First-principles data

Formula, System, Functional, Remark, Dissociation energy at 0 K [eV]
gas-phase dissociation SiH3(OPh)⁻ → SiH3⁻ + OPh, -, ωB97M-V//ωB97X-D3(BJ), not checked against measurements; the ion is at best metastable, 1.75
gas-phase dissociation SnMe3Br⁻ → SnMe2Br⁻ + CH3, -, ωB97M-V//ωB97X-D3(BJ), not checked against measurements, 0.87
the gas-phase dissociation SiEtCl2⁻ → SiCl2⁻ + C2H5, -, ωB97M-V//ωB97X-D3(BJ), not checked against measurements, 2.97
the gas-phase dissociation GeH2MeCl⁻ → GeH2Cl⁻ + CH3, -, ωB97M-V//ωB97X-D3(BJ), not checked against measurements; the ion is at best metastable; a dipole-bound anion wouldn't show in this basis, 1.01
gas-phase fragmentation of the SnCl3Br⁻ anion to SnCl3⁻ and atomic bromine, -, ωB97M-V//ωB97X-D3(BJ), not checked against measurements, 1.37
gas-phase dissociation Au(PMe3)⁺ → Au⁺ + PMe3, -, ωB97M-V//ωB97X-D3(BJ), "not checked against measurements; unsure, as CCSD(T) disagrees", 4.61
breakup of the free negative ion MnOCl⁻ into MnCl and O⁻ fragments, -, ωB97M-V//ωB97X-D3(BJ), not checked against measurements, 5.17
unimolecular dissociation pathway CHF2CF2⁻ → CF2⁻ + CHF2 in vacuum, "parent molecule: 1,1,2,2-tetrafluoroethyl radical", ωB97M-V//ωB97X-D3(BJ), not checked against measurements, 3.77
the gas-phase dissociation RhF(CO)2⁻ → Rh(CO)2⁻ + F, -, ωB97M-V//ωB97X-D3(BJ), not checked against measurements, 4.44
breakup of the free negative ion TiCl3(NCO)⁻ into TiCl2(NCO) and Cl⁻ fragments, -, ωB97M-V//ωB97X-D3(BJ), not checked against measurements, 3.20
gas-phase dissociation of the weakly bound complex HOBr⁻ into OH and Br⁻, -, ωB97M-V//ωB97X-D3(BJ), not checked against measurements, 0.66
the gas-phase dissociation SiMe3(StBu)⁻ (in loosely held pieces) → SiMe3⁻ + StBu, -, ωB97M-V//ωB97X-D3(BJ), not checked against measurements, 3.05
the gas-phase dissociation C2F3I⁺ → CFICF + F⁺, parent molecule: trifluoroiodoethylene, ωB97M-V//ωB97X-D3(BJ), not checked against measurements, 13.68
the gas-phase dissociation ZrCl3⁻ → ZrCl2⁻ + Cl, -, ωB97M-V//ωB97X-D3(BJ), not checked against measurements; a ground state's spin is unsure, 5.13
the gas-phase dissociation InClBr2⁻ → InClBr + Br⁻, -, ωB97M-V//ωB97X-D3(BJ), not checked against measurements, 2.31
gas-phase dissociation TiCl(OEt)⁻ → TiCl + OEt⁻, -, ωB97M-V//ωB97X-D3(BJ), not checked against measurements, 4.13
gas-phase dissociation BMeCl2⁻ → BMeCl⁻ + Cl, -, ωB97M-V//ωB97X-D3(BJ), not checked against measurements; the ion is at best metastable, 4.56
the gas-phase dissociation TaFCl4⁻ → TaFCl3⁻ + Cl, -, ωB97M-V//ωB97X-D3(BJ), not checked against measurements; far from the other functionals; spin-contaminated, 4.40
gas-phase dissociation GeF4(OH2)⁺ (in loosely held pieces) → GeF4 + H2O⁺, -, ωB97M-V//ωB97X-D3(BJ), not checked against measurements; DFT may falsely share the charge between the ion's pieces, 0.89
breakup of the free negative ion ReOF2⁻ into ReOF and F⁻ fragments, -, ωB97M-V//ωB97X-D3(BJ), not checked against measurements; a ground state's spin is unsure, 3.78
the gas-phase dissociation GeCl3(OtBu)⁺ → GeCl2(OtBu)⁺ + Cl, -, ωB97M-V//ωB97X-D3(BJ), not checked against measurements; the ion is at best metastable, 1.89
gas-phase dissociation Ta(NtBu)F⁺ → TaF + NtBu⁺ (rearranged), -, ωB97M-V//ωB97X-D3(BJ), not checked against measurements, 4.56
the gas-phase dissociation AlH3(SMe2)⁻ (in loosely held pieces) → AlH2(SMe2) + H⁻, -, ωB97M-V//ωB97X-D3(BJ), not checked against measurements, 3.37
the gas-phase dissociation Ru(MeCp)(dmpd)⁻ (rearranged) → Ru(dmpd)⁻ + MeCp, "dmpd: 2,4-dimethylpentadienyl", ωB97M-V//ωB97X-D3(BJ), not checked against measurements; the ion is at best metastable, 4.30